When oxygen vacancy (V_O) close to the interface between amorphous SiO₂ and amorphous InGaZnO₄ (0.8 Å into the amorphous InGaZnO4 from interface 1, at a site bonded to 1 Ga + 1 In + 1 Si) is calculated with DFT (r2SCAN) (remark: one site in one model; one charge is only metastable; a lower structure may be missing; the same calculation in HSE06 missed its lab check), the E_t − E_v (+2/+1), a-InGaZnO₄ is 2.67 eV.